Simulation summary

We ran PBE+U on CdMnTe2 (100) (space group Pmn21) (slab thickness = 9.2 Å) (remark: not the ground state) and found that its largest local spin magnetic moment μ_spin is 4.575 μ_B.
We ran DFT (PBEsol) on a scandium substitutional on titanium (ScTi) in GeTiO4 (space group Cmmm) (1 out of 4) (remark: doubtful: it includes the strain energy of another functional's geometry) and found that its substitutional energy is 1.2 eV.